Simulation summary

alpha-Si3N4 (P31c), interstitial Zn by HSE06 hybrid DFT (remark: a lower state may be missing; the guest may have taken a host atom's site; the carriers may be the host's own; a charge may not be stable; the host's gap may be too narrow; this method missed its lab check) => (-4/-3) defect level above the top of the valence band 5.65 eV, (-4/-3) defect level below the bottom of the conduction band 0.49 eV
monoclinic HfO2 (P21/c), Rh on Hf's site, net spin 1 μB at charge 0 and 0 μB at charge -1 by DD-r²SCAN => (-1/0) defect level above the top of the valence band 2.19 eV, (-1/0) defect level below the bottom of the conduction band 4.39 eV
C (Fd-3m), Hg on C's site, net spin 1 μB at charge -1 and 0 μB at charge -2 by r2SCAN meta-GGA (remark: this method missed its lab check) => (-2/-1) defect level above the top of the valence band 3.33 eV, (-2/-1) defect level below the bottom of the conduction band 1.03 eV
alpha-AlF3 (R-3c), As on F's site by HSE06 hybrid DFT (remark: a charge may not be stable; the host's gap may be too narrow) => (+3/+4) defect level above the top of the valence band 3.46 eV, (+3/+4) defect level below the bottom of the conduction band 7.08 eV, (+2/+3) defect level above the top of the valence band 3.59 eV, (+2/+3) defect level below the bottom of the conduction band 6.94 eV